Within DFT (PBEsol), the (10-10) LaScNi2Ga2 surface (P-3m1) (film thickness 14.7 Å) (remark: doubtful: the cells may differ in a second way, such as a distortion that only some of them made, so their differences needn't come from the stated change) is found to have a γ_surf of 1.56 J/m².

Within HSE06 hybrid DFT, the (11-20) ZnMoF6 surface (R-3) (film thickness 5.2 Å) (remark: doubtful: it includes the strain energy of another functional's geometry) is found to have a γ_surf of 0.46 J/m².